Simulation summary

Within r2SCAN+U, Co₈PoO₃₂S₇ (space group Cmm2) is found to have a heat of formation of -1.44 eV per atom.
AgCsTe (space group P-1) (spin-restricted) was studied in r2SCAN+rVV10, where its heat of formation equals -0.75 eV per atom.
Cd3SiAs2S2 (space group P-4m2) was studied in r²SCAN, where its heat of formation equals -0.45 eV per atom.
Hg₂CuTe₂I (space group Cmc2₁) was studied in r2SCAN+rVV10, where its heat of formation equals -0.17 eV per atom.